compound	space group	system	functional	N(E) within ~0.4 eV of E_F [states/eV per atom]
cubic Nb₆MoSn	#200	As_Sn, 1 out of 4	HSE	0.556
trigonal Ca₂LaGa₆	#162	neutral Va_Ga, 54 atoms per supercell	EV93	0.523